DFT results

In0.25Ga0.75As0.75Sb0.25/In0.0625Al0.625Ga0.3125As0.4375Sb0.5625 interface, pseudomorphic on InP(001) / HSE06 + SOC / ΔE_c (In0.0625Al0.625Ga0.3125As0.4375Sb0.5625 relative to In0.25Ga0.75As0.75Sb0.25): 0.823 eV / ΔE_v (In0.25Ga0.75As0.75Sb0.25 relative to In0.0625Al0.625Ga0.3125As0.4375Sb0.5625): 0.0892 eV / calculated energy gap of In0.25Ga0.75As0.75Sb0.25: 0.534 eV / calculated energy gap of In0.0625Al0.625Ga0.3125As0.4375Sb0.5625: 1.45 eV
Na2FeAlO4 (sodium iron aluminum oxide) (space group No. 4) / r²SCAN+U / epitaxial strain on sapphire(0001) (best simple lattice match): 3.4 %
In2Se3-tet/TeO2 heterobilayer / r²SCAN+rVV10 with HSE06 band edges (remark: this method failed a lab check: barrier for holes) / ΔE_v (TeO2 relative to In2Se3-tet): -1.12 eV
CsK3Ge9 (cesium potassium germanide) (space group No. 107) / r²SCAN, harmonic / lowest optical phonon frequency ω_opt(Γ) in r2SCAN (< 0 if imaginary): 22 1/cm / r2SCAN maximum zone-center phonon frequency without the nonanalytic correction: 241 1/cm / lowest cell-doubling phonon frequency (r2SCAN, negative if imaginary): -31 1/cm / r2SCAN most negative phonon frequency (0 if no imaginary modes): -31 1/cm / upper limit of the r2SCAN phonon spectrum: 243 1/cm
rhombohedral RbSmO2(10-14)/orthorhombic CsPbBr3(010) junction / r²SCAN+rVV10 / ideal work of separation: 0.580 J/m2 / minimum interfacial distance: 2.17 angstrom / interface dipole potential step ΔV: -1.84 eV
cubic GaP(110) on a rhombohedral LaAlO3(10-14) substrate / r²SCAN+rVV10 with HSE06 band edges / ΔE_v (GaP relative to LaAlO3): 3.46 eV / ΔE_c (GaP relative to LaAlO3): 0.429 eV
Fddd Ag2SeO4(011) on I4/mcm SrS2(112) / r²SCAN+rVV10 / ideal work of separation: 1.34 J/m2 / minimum interfacial distance: 2.43 angstrom / interface dipole potential step ΔV: 1.16 eV
P21/m TiS3(10-1) on I-42d CuGaS2(101) / r²SCAN+rVV10 with HSE06 band edges / ΔE_v (TiS3 relative to CuGaS2): -0.0106 eV / ΔE_c (TiS3 relative to CuGaS2): -1.11 eV
cubic TaIr3(100) contact on cubic AlSb(100) / r²SCAN+rVV10 with HSE06 band edges (remark: this method failed a lab check: a barrier's change between two metals on one substrate) / n-SBH: 0.973 eV / p-SBH: 0.581 eV
cubic CaTe(100) on an orthorhombic Si2CN4(100) substrate / r²SCAN+rVV10 with HSE06 band edges / ΔE_v (CaTe relative to Si2CN4): 1.93 eV / ΔE_c (CaTe relative to Si2CN4): -1.81 eV
Sc2B2O (space group Amm2) / r2SCAN / density ρ: 3.44 g/cm³ / energy relative to competing phases: 314 meV/atom / E_coh per atom: 6.22 eV per atom / total DOS at the Fermi energy: 0.31 per eV per atom
Pm-3m FeCo(110) on Pnma LaLuO3(100) / r²SCAN+rVV10 (remark: this method failed a lab check: work of separation) / ideal work of separation: 1.67 J/m2
Rh-Zn-Ga compound Rh2ZnGa (space group No. 225) / r2SCAN / shear modulus of elasticity: 96 GPa / Young's modulus: 250 GPa
cubic LaPb3(111)/cubic BAs(111)A junction, coincidence cell 2 / r²SCAN+rVV10 (remark: this method failed a lab check: work of separation) / ideal work of separation: 1.84 J/m2
orthorhombic MgSiN2(010) on an orthorhombic ZnSiN2(010) substrate / r²SCAN+rVV10 with HSE06 band edges / ΔE_v (MgSiN2 relative to ZnSiN2): -0.223 eV / ΔE_c (MgSiN2 relative to ZnSiN2): 0.486 eV
cubic Pt(111)/hexagonal Co(0001) junction / r²SCAN+rVV10 / ideal work of separation: 4.57 J/m2 / minimum interfacial distance: 2.41 angstrom / contact potential difference Φ(Pt) − Φ(Co): 0.691 eV